We ran DD-PBE0 on HSE06 geometries on Nb on Al's site in alpha-Al2O3 (R-3c) (charge +1, spin 1/2, about C1 symmetry, nucleus: O with 3 Al at 1.84 to 2.01 Å and 1 Nb at 1.99 Å, 1.99 Å from the atom with the most spin) and found that its isotropic ¹⁷O hyperfine coupling a is -1.33 MHz, its axial ¹⁷O hyperfine coupling b (A∥ = a + 2b) is -7.36 MHz, its quadrupole coupling eQVzz/h of ¹⁷O is 1.78 MHz and its net spin on the atom (in its Voronoi cell) is 0.059 electrons.
When a pair made of In substituting for Hf and a Cu interstitial in monoclinic HfO2 (P2_1/c, no. 14) (charge +1, spin 1/2, about C1 symmetry, nucleus: O with 1 Cu at 1.93 Å and 3 Hf at 2.15 to 2.21 Å, 1.93 Å from the atom with the most spin) is calculated with PBEsol on HSE06 geometries, the isotropic ¹⁷O hyperfine coupling a is -35.5 MHz, the axial ¹⁷O hyperfine coupling b (A∥ = a + 2b) is -18.3 MHz, the quadrupole coupling eQVzz/h of ¹⁷O is -3.55 MHz and the net spin on the atom (in its Voronoi cell) is 0.110 electrons.